Computed values

r2SCAN+rVV10 run on Rh(111) [Fm3̄m]/Ru(0001) [P6₃/mmc] interface finished: work of separation W_sep = 5.88 J m⁻², closest atomic contact across the interface = 2.65 Å, work function of the film minus that of the substrate = 0.0834 eV
r2SCAN+rVV10 run on BaCO₃(001) [Pnma]/ZrO₂(111) [Fm3̄m] interface finished: work of separation W_sep = 0.374 J m⁻², closest atomic contact across the interface = 2.70 Å, interface dipole = -0.692 eV
r2SCAN+rVV10 run on Pna21 BiInO3(100) on F-43m ZnS(100) finished: work of separation W_sep = 1.04 J m⁻², closest atomic contact across the interface = 1.91 Å, interface dipole = -1.45 eV
r2SCAN+rVV10 run on Hf(0001) [P6₃/mmc]/Mo₂B(101) [I4/mcm] interface finished: work of separation W_sep = 4.93 J m⁻², closest atomic contact across the interface = 2.39 Å, work function of the film minus that of the substrate = 0.547 eV